Computed values

W3Mo2S10 in Cm, 2D form, 2 layers
functional: PET-OMAD-S+D3(BJ) (machine-learned potential)
cleavage energy Ecl: 0.94 J m⁻²

MnS2 in R-3m, sheet, 1 layer
functional: r²SCAN+rVV10
cleavage energy Ecl: 0.21 J m⁻²